Calculated properties

When Sn substituting for Cu in amorphous Cu50Ta50 (mean over sites) is calculated with RPBE on r²SCAN geometries (remark: not checked against measurements; a learned potential made the glass; only 1 site gave a value; sites were chosen for an easy hop of the host's atom), the solute–vacancy binding energy for an adjacent Cu vacancy (positive = attraction) is 0.07 eV and the migration energy for exchange with a neighbouring Cu vacancy is 0.95 eV.
When Ir substituting for Cu in amorphous Cu50Ta50 (mean over sites) is calculated with r²SCAN (remark: not checked against measurements; a learned potential made the glass; only 2 sites gave a value; sites were chosen for an easy hop of the host's atom), the solute–vacancy binding energy for an adjacent Cu vacancy (positive = attraction) is 0.09 eV and the migration energy for exchange with a neighbouring Cu vacancy is 1.00 eV.
We ran r²SCAN on Mg substituting for Cu in amorphous Cu50Ta50 (mean over sites) (remark: not checked against measurements; a learned potential made the glass; only 2 sites gave a value; sites were chosen for an easy hop of the host's atom) and found that its solute–vacancy binding energy for an adjacent Cu vacancy (positive = attraction) is 0.26 eV.
When Ru on Cu's site in amorphous Cu50Zr50 (mean over sites) is calculated with r²SCAN (remark: not checked against measurements; a learned potential made the glass; only 1 site gave a value; sites were chosen for an easy hop of the host's atom), the solute–vacancy binding energy for an adjacent Cu vacancy (positive = attraction) is 0.15 eV.